{"compound": "Y2PCl2", "space_group": "P-3m1", "method": "r²SCAN+rVV10", "absorption of a small sphere in water (400 to 700 nm) [μm²/μm³]": 12, "absorption of a small sphere in water (700 to 1350 nm) [μm²/μm³]": 26}
{"compound": "Sc3Ni6Zn2", "space_group": "Im-3m", "method": "r²SCAN", "absorption of a small sphere in water (400 to 700 nm) [μm²/μm³]": 15, "absorption of a small sphere in water (700 to 1350 nm) [μm²/μm³]": 3.6}
{"compound": "CrVB", "space_group": "Cmcm", "method": "r²SCAN", "absorption of a small sphere in water (400 to 700 nm) [μm²/μm³]": 9.0, "absorption of a small sphere in water (700 to 1350 nm) [μm²/μm³]": 2.8}
{"compound": "ZnRh9Mo2", "space_group": "P4/mmm", "method": "r²SCAN", "absorption of a small sphere in water (400 to 700 nm) [μm²/μm³]": 6.2, "absorption of a small sphere in water (700 to 1350 nm) [μm²/μm³]": 2.1}
{"compound": "IrLa2Si3", "space_group": "P6/mmm", "method": "r²SCAN", "absorption of a small sphere in water (400 to 700 nm) [μm²/μm³]": 14, "absorption of a small sphere in water (700 to 1350 nm) [μm²/μm³]": 6.0}
{"compound": "Pt3PdNi2", "space_group": "P4/mmm", "method": "r²SCAN", "absorption of a small sphere in water (400 to 700 nm) [μm²/μm³]": 14, "absorption of a small sphere in water (700 to 1350 nm) [μm²/μm³]": 2.7}
{"compound": "LiMg2Ag", "space_group": "Fm-3m", "method": "r²SCAN", "absorption of a small sphere in water (400 to 700 nm) [μm²/μm³]": 23, "absorption of a small sphere in water (700 to 1350 nm) [μm²/μm³]": 1.4}
{"compound": "MnIr2Ga4", "space_group": "R-3m", "method": "r²SCAN", "absorption of a small sphere in water (400 to 700 nm) [μm²/μm³]": 19, "absorption of a small sphere in water (700 to 1350 nm) [μm²/μm³]": 5.0}